Relaxed structures from a DFT study of interstitial C near the interface of Al2O3 on 4H-SiC(0001)

They can include metastable forms and reference structures, such as a clean host or a free molecule. Learned potentials proposed many of the starting structures, and made any amorphous part.

A periodic cell (Al50C76H4O81Si75, charge -1, net moment 1 μB), relaxed in r2SCAN:
286
Lattice="11.0974 0 0 -0.4268 11.0892 0 0.2194 0.2714 24.2736" pbc="T T T"
C 8.176 0.775 0.119
C 4.282 4.422 0.103
C 7.304 3.717 0.248
C 0.398 8.207 0.204
C 5.571 9.617 0.213
C 5.156 1.494 0.303
C 10.317 3.066 0.28
C 6.481 6.662 0.253
C 3.414 7.499 0.274
C 8.636 8.88 0.26
C 2.545 10.432 0.319
C 0.04 0.129 0.43
C 1.276 5.221 0.39
C 9.445 5.96 0.444
C 2.17 2.253 0.505
Si 4.726 6.161 0.742
Si 6.469 0.255 0.805
Si 8.59 2.504 0.814
Si 5.578 3.259 0.817
Si 6.864 8.388 0.834
Si 2.641 4.003 0.893
Si 7.712 5.432 0.912
Si 1.681 7.004 0.862
Si 3.902 9.184 0.913
Si 8.965 10.641 0.863
Si 3.475 1.043 0.968
Si 0.449 1.867 0.996
Si 9.887 7.683 0.99
Si 0.868 9.841 0.954
Si 10.695 4.734 1.084
C 6.449 0.289 2.736
C 5.576 3.256 2.746
C 4.715 6.211 2.704
C 3.457 1.037 2.836
C 8.578 2.505 2.753
C 2.601 4.008 2.808
C 7.713 5.457 2.806
C 1.729 6.961 2.782
C 6.88 8.428 2.75
C 3.868 9.19 2.793
C 0.882 9.91 2.822
C 8.991 10.648 2.771
C 0.457 1.806 2.866
C 10.698 4.735 2.913
C 9.855 7.695 2.855
Si 1.74 0.553 3.443
Si 9.834 1.288 3.429
Si 6.864 2.022 3.373
Si 3.887 2.78 3.425
Si 5.993 4.981 3.388
Si 3.027 5.737 3.398
Si 8.137 7.189 3.425
Si 5.16 7.928 3.371
Si 2.17 8.674 3.432
Si 10.265 9.424 3.443
Si 7.288 10.151 3.397
Si 4.325 10.898 3.422
Si 0.905 3.516 3.482
Si 8.975 4.223 3.451
Si 0.04 6.473 3.474
C 1.744 0.545 5.33
C 9.845 1.29 5.327
C 6.861 2.024 5.29
C 3.882 2.771 5.322
C 8.989 4.237 5.341
C 6.002 4.988 5.298
C 3.027 5.732 5.31
C 8.141 7.2 5.323
C 5.158 7.936 5.287
C 2.173 8.678 5.325
C 10.276 9.43 5.329
C 7.29 10.154 5.301
C 4.311 10.897 5.314
C 0.9 3.51 5.359
C 0.041 6.469 5.354
Si 6.442 0.299 5.929
Si 3.456 1.042 5.936
Si 0.463 1.778 5.949
Si 8.557 2.516 5.948
Si 5.592 3.265 5.93
Si 7.709 5.476 5.944
Si 4.732 6.219 5.935
Si 6.859 8.432 5.936
Si 3.886 9.17 5.937
Si 0.892 9.909 5.948
Si 8.992 10.654 5.943
Si 2.608 4.008 5.952
Si 10.705 4.739 5.962
Si 1.751 6.954 5.958
Si 9.848 7.701 5.95
C 6.437 0.298 7.816
C 3.455 1.043 7.82
C 0.469 1.776 7.832
C 8.558 2.52 7.84
C 5.599 3.271 7.823
C 2.608 4.005 7.841
C 10.706 4.738 7.846
C 7.721 5.485 7.832
C 4.736 6.222 7.833
C 1.752 6.949 7.847
C 9.854 7.704 7.829
C 6.859 8.437 7.83
C 3.883 9.173 7.834
C 0.898 9.901 7.83
C 8.997 10.656 7.826
Si 5.168 1.543 8.438
Si 8.133 0.788 8.456
Si 2.182 2.276 8.456
Si 10.275 3.005 8.451
Si 7.295 3.777 8.486
Si 4.318 4.495 8.466
Si 1.319 5.225 8.481
Si 9.427 5.985 8.47
Si 6.446 6.71 8.479
Si 3.458 7.451 8.477
Si 0.465 8.176 8.471
Si 8.568 8.93 8.462
Si 5.587 9.668 8.48
Si 2.602 10.409 8.46
Si 10.715 11.132 8.451
C 8.122 0.782 10.348
C 5.167 1.554 10.305
C 10.269 2.993 10.329
C 9.444 6.002 10.345
C 8.568 8.938 10.34
C 10.725 11.118 10.334
C 2.188 2.279 10.361
C 7.305 3.795 10.414
C 4.317 4.49 10.365
C 1.316 5.209 10.389
C 6.452 6.711 10.368
C 3.451 7.452 10.379
C 0.477 8.166 10.368
C 5.581 9.671 10.394
C 2.603 10.418 10.356
Si 3.476 1.054 10.946
Si 0.468 1.765 10.913
Si 8.56 2.504 10.906
Si 9 10.654 10.933
Si 6.407 0.317 10.989
Si 5.596 3.261 10.978
Si 2.61 3.999 10.967
Si 10.677 4.729 10.972
Si 4.751 6.222 10.975
Si 1.747 6.925 10.992
Si 9.854 7.725 10.987
Si 6.867 8.434 11.02
Si 3.873 9.179 10.989
Si 0.907 9.886 10.969
Si 7.771 5.549 11.069
H 0.484 1.728 12.39
H 4.715 6.192 12.468
O 6.221 0.445 12.63
O 3.597 1.117 12.607
O 8.482 2.414 12.563
O 5.556 3.144 12.646
O 2.73 3.996 12.642
O 10.551 4.66 12.558
O 9.762 7.903 12.641
O 6.913 8.323 12.618
O 3.761 9.29 12.638
O 0.912 9.702 12.617
O 9.109 10.731 12.566
O 7.976 5.739 12.695
O 1.841 6.881 12.656
Al 3.856 2.778 13.63
Al 8.114 7.463 13.576
Al 4.285 10.908 13.557
Al 6.904 2.253 13.671
Al 9.359 4.087 13.715
Al 2.074 8.52 13.691
Al 10.203 9.439 13.732
Al 9.604 1.051 13.765
Al 2.572 5.433 13.929
O 10.34 2.63 14.212
O 10.53 11.144 14.432
O 7.726 3.706 14.548
O 7.995 0.987 14.573
O 5 1.731 14.618
O 8.728 8.908 14.646
O 2.776 10.189 14.631
O 2.105 1.75 14.749
O 3.87 4.322 14.745
O 2.944 7.104 14.726
O 0.534 8.807 14.807
Al 1.156 11.08 14.847
O 1.241 4.609 14.926
Al 0.766 2.848 15.049
O 9.703 5.243 15.117
O 5.285 10.296 15.062
O 7.586 6.843 15.23
Al 7.782 5.127 15.648
Al 6.719 11.144 15.751
Al 0.129 5.566 15.938
Al 3.962 9.57 16.051
Al 4.794 1.462 16.344
Al 8.159 8.353 16.255
Al 4.411 4.416 16.419
O 6.195 4.422 16.526
Al 2.883 7.179 16.493
O 1.029 6.921 16.597
O 0.698 10.719 16.635
O 0.087 2.412 16.675
Al 0.431 8.651 16.663
O 6.488 1.442 16.767
O 4.585 7.959 16.851
O 2.398 8.915 16.87
O 7.379 9.996 16.912
O 3.684 11.083 17.013
O 9.733 8.467 17.118
O 4.081 2.829 17.218
O 8.591 4.754 17.318
O 3.223 5.543 17.262
Al 7.149 3.05 17.41
Al 0.455 0.988 17.608
O 0.235 4.802 17.579
Al 10.072 3.522 17.675
O 7.268 7.351 17.736
O 8.739 2.305 17.751
Al 2.134 10.551 17.772
O 2.073 1.178 18.292
Al 5.618 7.732 18.29
Al 1.794 5.239 18.39
Al 8.367 6.139 18.43
O 0.549 8.883 18.601
Al 7.072 10.297 18.672
Al 3.365 2.277 18.76
O 10.51 0.319 18.894
O 5.505 9.487 18.94
O 6.503 3.391 19.002
Al 9.886 8.647 18.965
O 2.268 3.645 19.198
O 10.491 2.879 19.317
O 9.716 6.885 19.286
Al 9.165 1.542 19.357
O 2.621 10.097 19.365
O 7.438 0.817 19.473
O 8.191 9.261 19.491
O 4.656 1.244 19.593
O 5.333 6.408 19.569
O 1.68 6.483 19.674
Al 1.82 8.412 19.787
Al 4.262 10.483 19.783
O 7.944 5.321 19.897
Al 6.23 4.858 20.108
Al 6.113 2.164 20.224
Al 0.927 2.947 20.169
O 3.471 8.257 20.506
Al 10.587 11.171 20.718
O 10.138 9.362 20.781
O 1.265 1.344 20.876
O 5.081 3.623 20.887
Al 9.355 6.142 20.924
O 9.555 1.077 21.128
Al 4.429 6.986 21.066
O 0.626 4.265 21.236
Al 8.426 9.112 21.33
Al 1.463 5.885 21.454
O 1.375 8.94 21.48
O 4.462 10.364 21.538
O 3.346 5.691 21.648
O 8.234 7.35 21.585
O 10.927 6.823 21.717
O 7.242 2.336 21.756
O 5.742 7.937 21.881
O 7.237 10.344 21.921
O 6.494 5.243 21.975
O 9.23 4.646 22.08
Al 2.978 9.362 22.057
Al 8.256 0.921 22.336
O 3.025 2.833 22.292
Al 4.104 4.188 22.318
Al -0.109 8.573 22.44
Al 2.164 1.4 22.494
Al 5.722 9.626 22.523
O 10.872 10.749 22.502
Al 7.622 3.961 22.555
Al 6.903 6.84 22.595
Al 10.825 4.239 22.786
O 3.536 8.098 23.13
O 9.208 8.979 23.111
O 2.58 10.895 23.097
C 0.595 0.543 23.348
O 1.176 5.292 23.253
H 5.289 1.744 23.481
H 9.729 6.291 23.63

A periodic cell (Al50C76H4O81Si75, charge -3, net moment 1 μB), relaxed in r2SCAN:
286
Lattice="11.0974 0 0 -0.4268 11.0892 0 0.2194 0.2714 24.2736" pbc="T T T"
C 8.136 0.754 0.134
C 4.233 4.394 0.059
C 6.443 6.653 0.215
C 0.411 8.185 0.196
C 8.619 8.888 0.25
C 5.541 9.603 0.215
C 5.116 1.48 0.327
C 2.139 2.198 0.348
C 10.301 3.049 0.279
C 7.281 3.697 0.268
C 3.407 7.515 0.301
C 0.011 0.064 0.413
C 1.258 5.196 0.372
C 9.425 5.952 0.437
C 2.537 10.454 0.385
Si 4.692 6.141 0.71
Si 6.437 0.241 0.803
Si 8.58 2.483 0.811
Si 5.544 3.245 0.798
Si 2.59 3.919 0.842
Si 1.669 6.981 0.846
Si 6.845 8.382 0.803
Si 7.688 5.425 0.888
Si 0.825 9.86 0.945
Si 8.957 10.649 0.87
Si 3.411 1.075 1.007
Si 0.453 1.81 0.961
Si 9.88 7.679 0.955
Si 3.883 9.195 0.95
Si 10.674 4.712 1.066
C 6.427 0.279 2.745
C 5.552 3.25 2.744
C 4.695 6.196 2.692
C 6.865 8.416 2.738
C 8.562 2.492 2.758
C 2.579 3.988 2.784
C 7.694 5.453 2.794
C 1.721 6.948 2.776
C 9.844 7.69 2.839
C 3.859 9.187 2.826
C 0.877 9.892 2.836
C 8.973 10.638 2.788
C 3.442 1.034 2.871
C 0.436 1.783 2.857
C 10.683 4.725 2.905
Si 1.722 0.541 3.445
Si 9.825 1.277 3.425
Si 6.845 2.014 3.365
Si 3.864 2.774 3.426
Si 8.96 4.214 3.435
Si 5.975 4.972 3.375
Si 3.007 5.712 3.378
Si 8.126 7.184 3.407
Si 5.146 7.916 3.363
Si 2.156 8.664 3.434
Si 10.256 9.417 3.436
Si 7.272 10.142 3.392
Si 4.306 10.898 3.436
Si 0.888 3.494 3.461
Si 0.028 6.464 3.455
C 1.729 0.538 5.34
C 9.83 1.284 5.332
C 6.845 2.019 5.293
C 3.868 2.769 5.331
C 8.975 4.232 5.335
C 5.989 4.982 5.296
C 3.014 5.721 5.305
C 0.029 6.464 5.346
C 8.129 7.195 5.316
C 5.148 7.925 5.29
C 2.162 8.667 5.334
C 10.263 9.422 5.332
C 7.273 10.146 5.306
C 4.298 10.892 5.332
C 0.886 3.502 5.353
Si 6.428 0.293 5.932
Si 3.441 1.039 5.939
Si 0.449 1.773 5.946
Si 8.543 2.511 5.943
Si 5.578 3.261 5.93
Si 2.593 4.002 5.949
Si 7.696 5.472 5.936
Si 4.718 6.21 5.932
Si 9.837 7.696 5.943
Si 6.847 8.425 5.934
Si 3.875 9.162 5.938
Si 0.88 9.901 5.946
Si 8.978 10.648 5.939
Si 10.693 4.733 5.951
Si 1.74 6.945 5.953
C 6.427 0.296 7.824
C 3.444 1.043 7.827
C 0.458 1.775 7.835
C 8.547 2.519 7.841
C 5.588 3.27 7.829
C 2.596 4.002 7.845
C 10.696 4.738 7.841
C 7.71 5.484 7.831
C 4.724 6.217 7.838
C 1.741 6.944 7.848
C 9.842 7.701 7.826
C 6.849 8.433 7.835
C 3.873 9.169 7.839
C 0.887 9.898 7.834
C 8.985 10.653 7.828
Si 5.157 1.543 8.445
Si 10.265 3.005 8.447
Si 10.704 11.131 8.449
Si 8.123 0.786 8.459
Si 2.17 2.275 8.46
Si 7.285 3.777 8.488
Si 4.306 4.491 8.476
Si 1.31 5.222 8.482
Si 9.416 5.985 8.467
Si 6.435 6.707 8.482
Si 3.447 7.449 8.481
Si 0.454 8.173 8.468
Si 8.558 8.929 8.464
Si 5.576 9.664 8.486
Si 2.593 10.407 8.462
C 5.158 1.556 10.313
C 10.262 3 10.326
C 9.437 6.009 10.344
C 8.56 8.942 10.345
C 10.715 11.121 10.334
C 8.112 0.785 10.352
C 2.177 2.282 10.367
C 7.299 3.8 10.413
C 4.308 4.487 10.382
C 1.311 5.211 10.39
C 6.444 6.711 10.376
C 3.442 7.453 10.385
C 0.467 8.167 10.362
C 5.571 9.669 10.403
C 2.595 10.42 10.359
Si 0.456 1.768 10.912
Si 8.554 2.51 10.903
Si 8.992 10.66 10.939
Si 6.394 0.317 10.999
Si 3.468 1.059 10.953
Si 5.595 3.259 11.007
Si 2.6 3.999 10.987
Si 10.672 4.737 10.969
Si 4.741 6.222 10.983
Si 1.736 6.929 10.996
Si 9.848 7.732 10.996
Si 6.86 8.435 11.027
Si 3.861 9.182 11.006
Si 0.899 9.887 10.965
Si 7.768 5.552 11.075
H 0.459 1.735 12.39
H 4.707 6.199 12.476
O 6.208 0.437 12.633
O 3.574 1.122 12.608
O 8.494 2.422 12.557
O 10.555 4.686 12.555
O 9.764 7.924 12.65
O 6.916 8.329 12.625
O 0.902 9.699 12.606
O 9.11 10.75 12.572
O 5.597 3.144 12.659
O 2.692 3.995 12.662
O 7.989 5.751 12.699
O 1.819 6.898 12.655
O 3.738 9.299 12.655
Al 8.122 7.494 13.602
Al 4.288 10.966 13.602
Al 6.929 2.315 13.668
Al 9.364 4.16 13.733
Al 2.091 8.565 13.69
Al 10.204 9.488 13.747
Al 9.61 1.102 13.754
Al 3.667 2.703 13.75
Al 2.553 5.449 13.949
O 10.328 2.684 14.222
O 10.541 11.207 14.422
O 7.739 3.752 14.548
O 8.001 1.026 14.555
O 4.931 1.704 14.646
O 2.115 1.823 14.7
O 2.93 7.126 14.708
O 8.738 8.928 14.665
O 2.796 10.252 14.65
O 3.827 4.31 14.777
O 0.558 8.934 14.836
O 1.212 4.642 14.934
Al 1.142 11.096 14.931
Al 0.747 2.884 15.067
O 9.693 5.309 15.126
O 5.319 10.335 15.079
O 7.572 6.876 15.241
Al 7.766 5.166 15.673
Al 6.76 11.18 15.758
Al 0.115 5.606 15.961
Al 3.993 9.603 16.066
Al 8.136 8.378 16.3
Al 4.865 1.484 16.395
Al 4.421 4.439 16.439
O 6.202 4.449 16.527
O 1.024 6.974 16.544
Al 2.886 7.223 16.481
O 0.135 2.436 16.681
Al 0.43 8.694 16.695
O 0.721 10.842 16.71
O 6.576 1.515 16.755
O 4.593 7.987 16.756
O 2.405 8.969 16.869
O 7.436 10.052 16.915
O 9.73 8.49 17.131
O 3.749 11.1 17.059
O 3.217 5.577 17.244
O 4.149 2.852 17.252
O 8.552 4.768 17.336
Al 7.247 3.126 17.453
O 0.248 4.847 17.595
Al 0.526 1.148 17.827
Al 10.189 3.514 17.777
O 7.181 7.412 17.772
Al 2.163 10.602 17.803
O 8.824 2.369 17.91
O 2.207 1.226 18.344
Al 1.824 5.219 18.41
Al 5.404 7.754 18.356
Al 8.282 6.186 18.466
O 0.584 8.842 18.579
Al 7.122 10.295 18.683
Al 3.483 2.329 18.831
O 5.54 9.575 18.897
O 10.145 11.294 18.944
O 6.529 3.348 19.026
Al 9.921 8.672 18.992
O 2.387 3.698 19.203
O 10.838 2.671 19.258
O 9.659 6.918 19.3
Al 9.288 1.456 19.426
O 2.61 10.08 19.407
O 7.516 0.81 19.494
O 5.481 6.204 19.507
O 3.732 7.876 19.478
O 8.237 9.291 19.534
O 4.737 1.215 19.625
Al 1.964 8.317 19.614
O 1.585 6.451 19.651
Al 4.26 10.483 19.74
O 8.017 5.252 19.918
Al 6.21 2.095 20.232
Al 6.303 4.765 20.151
Al 1.233 2.964 20.399
Al 4.4 6.914 20.761
O 10.217 9.301 20.794
Al 10.705 11.13 20.813
O 1.339 1.272 20.903
O 5.08 3.556 20.91
Al 9.332 6.15 20.948
O 0.489 4.367 21.146
O 9.588 0.945 21.188
Al 1.365 5.985 21.43
O 1.672 8.553 21.411
Al 8.45 9.125 21.363
O 4.322 10.123 21.456
O 3.302 5.794 21.582
O 8.189 7.367 21.625
O 7.286 2.286 21.771
O 2.682 3.041 21.846
O 10.854 6.858 21.758
O 5.611 7.813 21.758
O 7.126 10.267 21.93
O 6.529 5.166 21.976
O 9.206 4.646 22.128
Al 3.969 4.209 22.202
Al 2.817 9.556 22.277
Al 8.249 0.828 22.37
Al -0.041 8.619 22.406
O 0.198 10.526 22.439
Al 6.816 6.794 22.539
Al 5.589 9.475 22.52
Al 7.636 3.913 22.59
Al 2.094 1.618 22.715
Al 10.814 4.219 22.764
O 9.242 9.125 23.094
O 1.164 5.283 23.223
O 3.64 8.323 23.208
O 2.701 11.079 23.177
C 0.545 0.56 23.279
H 5.235 1.725 23.506
H 9.714 6.282 23.625

A periodic cell (Al50C76H4O81Si75, charge -2, net moment 2 μB), relaxed in r2SCAN:
286
Lattice="11.0974 0 0 -0.4268 11.0892 0 0.2194 0.2714 24.2736" pbc="T T T"
C 8.18 0.822 0.133
C 4.298 4.503 0.131
C 0.468 8.277 0.133
C 6.482 6.729 0.202
C 8.682 8.979 0.211
C 5.569 9.678 0.218
C 5.187 1.571 0.318
C 2.284 2.391 0.27
C 10.329 3.18 0.285
C 7.329 3.771 0.264
C 3.453 7.61 0.309
C 0.017 0.133 0.419
C 1.302 5.316 0.41
C 9.466 6.041 0.421
C 2.596 10.542 0.419
Si 4.747 6.249 0.734
Si 6.483 0.309 0.8
Si 0.494 1.934 0.815
Si 8.624 2.563 0.812
Si 5.609 3.328 0.829
Si 6.889 8.466 0.769
Si 2.665 4.115 0.934
Si 7.733 5.504 0.876
Si 1.719 7.091 0.851
Si 9.929 7.768 0.922
Si 0.872 9.944 0.92
Si 8.974 10.723 0.889
Si 3.513 1.149 1
Si 3.928 9.278 0.982
Si 10.712 4.82 1.085
C 6.47 0.355 2.74
C 8.611 2.568 2.748
C 4.741 6.284 2.701
C 6.916 8.494 2.716
C 0.518 1.881 2.774
C 5.605 3.327 2.756
C 2.628 4.078 2.816
C 7.738 5.53 2.782
C 1.763 7.04 2.776
C 9.893 7.77 2.811
C 3.902 9.267 2.844
C 0.911 9.973 2.81
C 9.014 10.713 2.786
C 3.484 1.134 2.852
C 10.725 4.812 2.913
Si 1.763 0.626 3.415
Si 9.89 1.359 3.387
Si 6.897 2.084 3.367
Si 3.917 2.857 3.439
Si 9.002 4.291 3.431
Si 6.024 5.054 3.377
Si 3.053 5.813 3.394
Si 8.172 7.261 3.39
Si 5.197 8.001 3.367
Si 2.195 8.751 3.436
Si 10.297 9.492 3.425
Si 7.313 10.216 3.388
Si 4.35 10.98 3.433
Si 0.926 3.575 3.455
Si 0.069 6.549 3.455
C 1.765 0.61 5.314
C 9.881 1.354 5.302
C 6.887 2.086 5.286
C 3.906 2.84 5.33
C 0.922 3.57 5.343
C 9.011 4.3 5.326
C 6.028 5.052 5.291
C 3.049 5.797 5.306
C 0.065 6.535 5.341
C 8.17 7.263 5.301
C 5.189 7.998 5.285
C 2.195 8.741 5.33
C 10.301 9.487 5.319
C 7.311 10.215 5.295
C 4.333 10.967 5.322
Si 6.466 0.361 5.923
Si 3.474 1.107 5.931
Si 0.488 1.839 5.937
Si 8.588 2.576 5.928
Si 5.619 3.328 5.924
Si 2.627 4.072 5.945
Si 10.727 4.8 5.944
Si 7.735 5.54 5.928
Si 4.756 6.281 5.927
Si 9.872 7.762 5.938
Si 6.888 8.492 5.924
Si 3.91 9.233 5.929
Si 0.913 9.972 5.938
Si 9.019 10.717 5.923
Si 1.771 7.018 5.954
C 6.458 0.353 7.809
C 3.471 1.099 7.816
C 0.488 1.829 7.826
C 8.581 2.573 7.826
C 5.619 3.325 7.818
C 2.623 4.06 7.838
C 10.724 4.792 7.834
C 7.741 5.539 7.821
C 4.753 6.275 7.824
C 1.766 7.003 7.846
C 9.871 7.756 7.82
C 6.881 8.489 7.818
C 3.903 9.228 7.828
C 0.915 9.959 7.824
C 9.018 10.71 7.814
Si 11.16 0.096 8.448
Si 8.154 0.84 8.444
Si 5.185 1.594 8.428
Si 2.198 2.329 8.45
Si 10.294 3.056 8.441
Si 7.317 3.827 8.473
Si 4.335 4.549 8.457
Si 1.332 5.276 8.477
Si 9.445 6.036 8.464
Si 6.463 6.763 8.465
Si 3.474 7.504 8.468
Si 0.478 8.233 8.464
Si 8.586 8.982 8.452
Si 5.609 9.72 8.468
Si 2.618 10.462 8.453
C 8.138 0.824 10.337
C 5.18 1.597 10.297
C 10.282 3.035 10.321
C 9.455 6.043 10.343
C 6.463 6.755 10.349
C 8.579 8.979 10.331
C 2.615 10.463 10.35
C 10.737 11.163 10.338
C 2.201 2.325 10.355
C 7.322 3.835 10.403
C 4.332 4.535 10.359
C 1.322 5.251 10.391
C 3.462 7.498 10.369
C 0.48 8.217 10.359
C 5.601 9.717 10.378
Si 3.487 1.097 10.94
Si 0.481 1.81 10.914
Si 8.576 2.54 10.901
Si 9.01 10.69 10.925
Si 6.423 0.36 10.977
Si 5.614 3.303 10.959
Si 2.624 4.044 10.957
Si 10.678 4.765 10.982
Si 4.763 6.271 10.966
Si 1.75 6.976 10.974
Si 9.859 7.765 10.987
Si 6.878 8.472 11.014
Si 3.894 9.227 10.974
Si 0.922 9.93 10.981
Si 7.773 5.59 11.054
H 0.503 1.777 12.391
H 4.736 6.24 12.456
O 6.237 0.495 12.623
O 3.608 1.161 12.604
O 8.492 2.424 12.559
O 5.578 3.167 12.633
O 2.761 4.016 12.634
O 10.518 4.654 12.566
O 1.798 6.933 12.625
O 9.742 7.915 12.641
O 6.905 8.344 12.611
O 3.819 9.339 12.613
O 0.941 9.74 12.626
O 9.084 10.73 12.561
O 7.933 5.768 12.678
Al 3.959 2.81 13.577
Al 8.048 7.424 13.598
Al 4.289 10.914 13.557
Al 6.912 2.215 13.661
Al 9.354 4.02 13.728
Al 2.032 8.481 13.689
Al 9.584 1.005 13.793
Al 10.111 9.391 13.766
Al 2.555 5.347 13.973
O 10.332 2.571 14.23
O 7.702 3.675 14.53
O 10.447 11.061 14.482
O 7.977 0.962 14.586
O 4.991 1.704 14.614
O 2.765 10.094 14.625
O 2.9 7.014 14.692
O 8.657 8.838 14.675
O 2.017 1.582 14.844
O 3.88 4.26 14.756
O 0.497 8.785 14.793
O 1.225 4.499 14.942
Al 1.09 10.931 14.858
Al 0.74 2.733 15.115
O 9.669 5.164 15.133
O 5.274 10.297 15.056
O 7.545 6.763 15.257
Al 7.762 5.048 15.689
Al 6.714 11.11 15.777
Al 0.094 5.47 15.938
Al 3.958 9.497 16.018
Al 4.752 1.371 16.338
Al 8.083 8.28 16.312
Al 4.404 4.322 16.444
O 1.001 6.836 16.541
Al 2.882 7.109 16.459
O 6.179 4.299 16.568
O 11.12 2.333 16.737
O 4.584 7.896 16.711
Al 0.384 8.557 16.663
O 0.648 10.586 16.654
O 6.442 1.371 16.8
O 2.375 8.819 16.852
O 7.399 9.973 16.922
O 3.662 10.982 17.02
O 9.691 8.385 17.129
O 4.045 2.735 17.227
O 3.203 5.462 17.215
O 8.537 4.716 17.37
Al 7.088 2.947 17.506
Al 0.458 0.89 17.602
O 0.192 4.709 17.564
Al 9.992 3.469 17.742
O 8.689 2.227 17.826
O 7.138 7.342 17.792
Al 2.106 10.418 17.773
O 2.082 1.04 18.266
Al 1.773 5.126 18.323
Al 5.358 7.666 18.34
Al 8.223 6.108 18.492
O 0.552 8.736 18.576
Al 7.079 10.23 18.691
Al 3.309 2.174 18.765
O 10.58 0.292 18.944
O 5.503 9.497 18.884
Al 9.893 8.571 18.986
O 6.417 3.256 19.107
O 2.224 3.561 19.144
O 9.609 6.846 19.315
Al 9.186 1.434 19.447
O 10.368 2.898 19.427
O 3.735 7.729 19.392
O 2.582 9.924 19.376
O 7.434 0.742 19.54
O 5.445 6.076 19.508
Al 1.975 8.151 19.545
O 8.257 9.282 19.534
O 4.607 1.152 19.622
O 1.578 6.319 19.578
Al 4.214 10.407 19.704
O 7.948 5.209 19.96
Al 0.841 3.052 20.172
Al 6.249 4.679 20.21
Al 6.091 2.008 20.318
Al 4.369 6.81 20.741
Al 10.796 11.086 20.744
O 1.312 1.511 20.817
O 10.233 9.276 20.809
Al 9.279 6.127 20.963
O 4.967 3.394 21.104
O 9.61 0.798 21.189
O 0.704 4.344 21.276
Al 1.454 6.081 21.438
O 1.839 8.056 21.402
Al 8.451 9.15 21.382
O 4.234 10.071 21.41
O 3.346 5.639 21.605
O 10.815 6.797 21.746
O 8.185 7.384 21.674
O 5.547 7.747 21.738
O 7.313 2.253 21.771
O 1.066 10.369 21.779
O 6.507 5.113 22.006
O 7.074 10.215 21.959
O 9.251 4.624 22.101
Al 2.652 9.528 22.188
Al 0.035 8.553 22.302
Al 8.259 0.772 22.374
Al 2.011 1.095 22.416
Al 4.025 4.164 22.449
Al 6.783 6.78 22.526
Al 5.457 9.425 22.538
Al 7.685 3.887 22.585
Al 10.874 4.332 22.789
O 2.798 2.739 23.018
O 9.361 9.285 23.057
O 3.697 8.474 23.232
O 2.833 11.07 23.233
O 1.225 5.4 23.27
C 0.413 1.013 23.428
H 5.313 1.814 23.498
H 9.754 6.35 23.606
